Computed values

According to DFT-r2SCAN, BiCs3Hg2Sn(001) surface (P2_1/m, monoclinic) has a specific surface energy of 0.12 J/m2. At the DFT-PBEsol level, the (100) surface of MoCrRu4ZnAl (P4/mmm) shows a specific surface energy of 2.65 J/m2.